Computed values

Ca₂La₄Sb₃N₂ [I4/mmm] by r2SCAN+rVV10 => ε2^inter(3 eV) 12, ε2^inter(5 eV) 8.0